Simulation summary

| formula | system | theory | remark | result |
|---|---|---|---|---|
| P42/nmc-phase ZrO2 with 3.12% Si cation substitution and uncompensated vacancies on 3.12% of the O sites | no applied stress, one SQS realization with cell contents Zr31SiO62 | r²SCAN+rVV10 | - | average transverse effective charge Z*T of Si 3.70 e; average transverse effective charge Z*T of Zr 5.34 e; average transverse effective charge Z*T of O -2.73 e |
| Si-doped polar orthorhombic ZrO2 (Pca2₁) with Si on 6.25% of cation sites | (001) growth plane, -2% biaxial strain, disorder represented by a single quasi-random Zr30Si2O64 supercell | r²SCAN+rVV10 | - | average transverse effective charge Z*T of Si 4.18 e; average transverse effective charge Z*T of Zr 5.35 e; average transverse effective charge Z*T of O -2.64 e |
| tetragonal (P42/nmc) Hf0.5Zr0.5O2 with Si on 6.25% of the cation sites and uncompensated vacancies on 1.56% of the O sites | stress-free, one quasi-random Hf15Zr15Si2O63 cell | r²SCAN+rVV10 | the tetragonal cell is distorted, and is tetragonal only on average; the cell is held, and may deform if free | average transverse effective charge Z*T of Si 3.86 e; average transverse effective charge Z*T of Hf 5.30 e; average transverse effective charge Z*T of Zr 5.20 e; average transverse effective charge Z*T of O -2.62 e |
| Si-doped polar orthorhombic Hf0.5Zr0.5O2 (Pca2₁) with Si on 9.38% of cation sites | no applied stress, one SQS realization with cell contents Zr15Hf14Si3O64 | r²SCAN+rVV10 | - | average transverse effective charge Z*T of Si 4.22 e; average transverse effective charge Z*T of Hf 5.23 e; average transverse effective charge Z*T of Zr 5.31 e; average transverse effective charge Z*T of O -2.59 e |
| tetragonal polymorph of HfO2 (P42/nmc) with 6.25% of its cation sites taken by Si and 6.25% by Ce | no applied stress, one SQS realization with cell contents Hf28Si2Ce2O64 | r²SCAN+rVV10 | the tetragonal cell is distorted, and is tetragonal only on average; the cell is held, and may deform if free | average transverse effective charge Z*T of Si 3.88 e; average transverse effective charge Z*T of Hf 5.26 e; average transverse effective charge Z*T of Ce 5.41 e; average transverse effective charge Z*T of O -2.59 e |
| tetragonal polymorph of Hf0.5Zr0.5O2 (P42/nmc) with silicon replacing 6.25% of the host cations | Hf15Zr15Si2O64 SQS supercell, one configuration, matched to the polar phase's (001) plane at +1% biaxial strain, own lowest-energy orientation | r²SCAN+rVV10 | the tetragonal cell is distorted, and is tetragonal only on average | average transverse effective charge Z*T of Si 3.91 e; average transverse effective charge Z*T of Hf 5.19 e; average transverse effective charge Z*T of Zr 5.27 e; average transverse effective charge Z*T of O -2.58 e |
| tetragonal polymorph of HfO2 (P42/nmc) with silicon replacing 6.25% of the host cations | Hf30Si2O64 SQS supercell, one configuration, matched to the polar phase's (001) plane at +2% biaxial strain, own lowest-energy orientation | r²SCAN+rVV10 | the tetragonal cell is distorted, and is tetragonal only on average | average transverse effective charge Z*T of Si 3.92 e; average transverse effective charge Z*T of Hf 5.10 e; average transverse effective charge Z*T of O -2.51 e |
| tetragonal P42/nmc phase of HfO2 with 12.5% Si on cation sites, the dopants filling neighbouring cation planes one after another, planes normal to the polar phase's b axis | variable-cell relaxation to zero stress, Hf28Si4O64 supercell | r²SCAN+rVV10 | - | average transverse effective charge Z*T of Si 3.90 e; average transverse effective charge Z*T of Hf 5.23 e; average transverse effective charge Z*T of O -2.53 e |